a •Si≡C3 center with H added close to the interface of SiO$_2$ with (11$\bar{2}$0)-oriented 4H-SiC (0.8 Å into the 4H-SiC from interface 2) was studied in HSE06 (remark: one site in one model; a lower structure may be missing; this method missed its lab check), where its binding energy (positive if bound) relative to interstitial H 6.8 Å into the 4H-SiC (Fermi level at the VBM of 4H-SiC) equals 0.29 eV, its binding energy (positive if bound) relative to interstitial H 6.8 Å into the 4H-SiC (Fermi level at mid-gap of 4H-SiC) equals 3.43 eV and its binding energy (positive if bound) relative to interstitial H 6.8 Å into the 4H-SiC (Fermi level at the CBM of 4H-SiC) equals 2.29 eV.